First-principles data

## cadmium silicon phosphide chalcopyrite, Ni at the Cd position, 1 in 10
PBEsol results
substitution energy: 0.67 eV

## Pd2AuSn (P4/mmm, tetragonal), neutral Au vacancy, 32-atom cell, from the pure elements
BEEF-vdW results
remark: doubtful: it includes the strain energy of another functional's geometry
formation energy: 0.17 eV

## Zr6PdBi2 (P31m, trigonal), Cd at the Bi position, 1 in 6
MS-B86bl results
density of states within about 0.4 eV of the Fermi level: 0.865 states/eV per atom

## Mo3VS5Se3 (Pm, monoclinic), neutral Se vacancy (site 1 of 3), 24-atom cell
LDA results
density of states within about 0.4 eV of the Fermi level: 0.388 states/eV per atom

## FeNi6(11-20) surface (R-3, rhombohedral), 9.8 Å film
HSE06 results
calculated band gap: 0.00 eV

## antimony phosphide (R3m, rhombohedral), neutral Sb vacancy, 32-atom cell, Sb-rich
LDA results
remark: doubtful: it includes the strain energy of another functional's geometry
formation energy: 2.18 eV

## MgTi2Ga2 (P4/mbm, tetragonal)
r²SCAN results
formation energy: -0.38 eV/atom

## zinc-blende GaN (F-43m), W substituting for Ga, 1 in 16
LDA results
remark: doubtful: the moment doesn't fit the electron count, so bands are partly filled on this k-mesh
net spin moment of the cell: 1.722 μB
largest spin moment on one atom: 1.121 μB